Simulation summary

* MoC (10-10) grown on BaMgF₄ (010): r²SCAN+rVV10 (remark: this method failed a lab check: work of separation) interfacial work of separation 0.42 J/m^2
* HfGe₂ (021) grown on BaTi₂O₅ (001): r²SCAN+rVV10 (remark: this method failed a lab check: work of separation) interfacial work of separation 0.57 J/m^2
* cubic ZrO₂ (110) grown on AlAs (110): r²SCAN+rVV10 interfacial work of separation 1.25 J/m^2, shortest interatomic distance across the interface 1.74 Å, dipole potential step across the interface -2.50 eV
* Pm-3m LaAlO3(110) on F-43m CdS(110): r²SCAN+rVV10 interfacial work of separation 0.59 J/m^2, shortest interatomic distance across the interface 2.21 Å, dipole potential step across the interface -0.14 eV
* ZrC (100) grown on W₂B (211): r²SCAN+rVV10 interfacial work of separation 3.47 J/m^2, shortest interatomic distance across the interface 1.63 Å, work function difference (ZrC minus W₂B) -0.79 eV
* TiAl₃ (001) grown on Mg₂NF (001): r²SCAN+rVV10 (remark: this method failed a lab check: work of separation) interfacial work of separation 1.14 J/m^2
* Au (111) deposited on Ta₂Si (112): r²SCAN+rVV10 interfacial work of separation 2.96 J/m^2, work of adhesion Wad (at most 2γ_metal) 2.45 J/m^2, θc 0 degrees, equilibrium interface separation deq 2.10 Å
* Ag₂F (01-11) grown on InP (110): r²SCAN+rVV10 (remark: this method failed a lab check: work of separation) interfacial work of separation 1.07 J/m^2
* Pnma YF3(010) on P21/m HfS3(001): r²SCAN+rVV10 interfacial work of separation 0.28 J/m^2, shortest interatomic distance across the interface 2.93 Å, dipole potential step across the interface 0.35 eV
* monoclinic HfZrO₄ (001) [ferroelectric hafnia (100)] grown on Ca₃SnO (100): r²SCAN+rVV10 interfacial work of separation 1.28 J/m^2, shortest interatomic distance across the interface 2.09 Å, dipole potential step across the interface 2.06 eV
* P-62m TaN(10-11) on Pm-3m Ni3Si(110): r²SCAN+rVV10 interfacial work of separation 3.89 J/m^2, shortest interatomic distance across the interface 1.88 Å, work function difference (TaN minus Ni₃Si) -0.37 eV
* ZrSiO₄ (110) grown on Ca₃PN (100): r²SCAN+rVV10 interfacial work of separation 1.98 J/m^2, shortest interatomic distance across the interface 1.91 Å, dipole potential step across the interface 1.01 eV